Calculated properties

KCoPO4·H2O (space group Pc)
functional: r2SCAN+U
√⟨u²⟩ per Cartesian component for K at 0 K: 0.062 Å
√⟨u²⟩ per Cartesian component for Co at 0 K: 0.043 Å
√⟨u²⟩ per Cartesian component for H at 0 K: 0.139 Å
√⟨u²⟩ per Cartesian component for P at 0 K: 0.042 Å
√⟨u²⟩ per Cartesian component for O at 0 K: 0.063 Å

Li2CrCl4 (space group C2/m)
functional: r2SCAN+U
√⟨u²⟩ per Cartesian component for Li at 0 K: 0.115 Å
√⟨u²⟩ per Cartesian component for Cr at 0 K: 0.052 Å
√⟨u²⟩ per Cartesian component for Cl at 0 K: 0.061 Å

BaGeSiS4 (space group P21/m)
functional: r2SCAN+rVV10
√⟨u²⟩ per Cartesian component for Ba at 0 K: 0.043 Å
√⟨u²⟩ per Cartesian component for Ge at 0 K: 0.048 Å
√⟨u²⟩ per Cartesian component for Si at 0 K: 0.050 Å
√⟨u²⟩ per Cartesian component for S at 0 K: 0.057 Å

Ce3(BO3)2Cl3 (space group P63/m)
functional: r2SCAN+U
√⟨u²⟩ per Cartesian component for Ce at 0 K: 0.036 Å
√⟨u²⟩ per Cartesian component for B at 0 K: 0.053 Å
√⟨u²⟩ per Cartesian component for O at 0 K: 0.062 Å
√⟨u²⟩ per Cartesian component for Cl at 0 K: 0.058 Å

TbNiIn2 (space group Cmcm)
functional: r²SCAN
√⟨u²⟩ per Cartesian component for Tb at 0 K: 0.036 Å
√⟨u²⟩ per Cartesian component for Ni at 0 K: 0.046 Å
√⟨u²⟩ per Cartesian component for In at 0 K: 0.038 Å

Rb4Fe2O5 (space group C2/c)
functional: r2SCAN+U
√⟨u²⟩ per Cartesian component for Rb at 0 K: 0.052 Å
√⟨u²⟩ per Cartesian component for Fe at 0 K: 0.044 Å
√⟨u²⟩ per Cartesian component for O at 0 K: 0.070 Å

Ca2MoO4 (space group Pbca)
functional: r2SCAN+U
√⟨u²⟩ per Cartesian component for Ca at 0 K: 0.048 Å
√⟨u²⟩ per Cartesian component for Mo at 0 K: 0.031 Å
√⟨u²⟩ per Cartesian component for O at 0 K: 0.058 Å

SrCa2P2 (space group P-3m1)
functional: r2SCAN+rVV10
√⟨u²⟩ per Cartesian component for Sr at 0 K: 0.046 Å
√⟨u²⟩ per Cartesian component for Ca at 0 K: 0.053 Å
√⟨u²⟩ per Cartesian component for P at 0 K: 0.055 Å

BaPt2O6 (space group P-31m)
functional: r²SCAN
√⟨u²⟩ per Cartesian component for Ba at 0 K: 0.040 Å
√⟨u²⟩ per Cartesian component for Pt at 0 K: 0.029 Å
√⟨u²⟩ per Cartesian component for O at 0 K: 0.058 Å

BiO2 (space group C2/c)
functional: r²SCAN
√⟨u²⟩ per Cartesian component for Bi at 0 K: 0.030 Å
√⟨u²⟩ per Cartesian component for O at 0 K: 0.060 Å

SrGd2O4 (space group Fd-3m)
functional: r²SCAN
√⟨u²⟩ per Cartesian component for Sr at 0 K: 0.040 Å
√⟨u²⟩ per Cartesian component for Gd at 0 K: 0.032 Å
√⟨u²⟩ per Cartesian component for O at 0 K: 0.057 Å

Mg6GeO8 (space group Fm-3m)
functional: r²SCAN
√⟨u²⟩ per Cartesian component for Mg at 0 K: 0.048 Å
√⟨u²⟩ per Cartesian component for Ge at 0 K: 0.032 Å
√⟨u²⟩ per Cartesian component for O at 0 K: 0.050 Å